First-principles data

WP5O15 (space group P21/m) by r²SCAN+U+rVV10 => heat of formation -2.1 eV per atom
Pt4Ba3As4 (space group Immm, no. 71) by r²SCAN => heat of formation -1.0 eV per atom
UGa2Br8 (space group C2/m, no. 12) by r²SCAN+rVV10 => heat of formation -1.2 eV per atom
Y3BBi (space group Cmmm, no. 65) by r²SCAN+rVV10 => heat of formation -0.6 eV per atom
BaInNpBr6 (space group P-31c) by r²SCAN+U => heat of formation -1.8 eV per atom
Au3CuBa8 (space group R-3m, no. 166) by r²SCAN+rVV10 => heat of formation -0.4 eV per atom
ordered Mg0.7Zn0.3 (space group P63mc, no. 186) by r²SCAN => heat of formation 0.0 eV per atom
CsCuBr3 (space group C2221) by r²SCAN+U+rVV10 => heat of formation -1.1 eV per atom